crystal  symmetry  method  average DOS within approximately ±0.2 eV of the Fermi level [states/eV per atom]
CdPd5AlGa  I4mm  DFT-LDA  0.354